[LDA] InGaSe2 in P63mc, sheet, 1 layer (remark: doubtful): ionization energy = 6.22 eV
[r2SCAN] Zr3N2 in C2/m: atomic volume = 14.6 Å³/atom
[LDA] YAlO3 (yttrium orthoaluminate) in R-3c, no. 167, (11-20)-oriented surface, film 10.5 angstroms in thickness: ionization energy = 6.91 eV
[r2SCAN] SiO2 (silicon dioxide) in Cc, no. 9, (0 1 0)-oriented surface, film 8.7 angstroms in thickness: specific surface energy = 1.95 J/m^2 [expt.: SiO2 (amorphous, fused silica): mean surface energy 0.3 J/m² (approximate, solid-vapour)]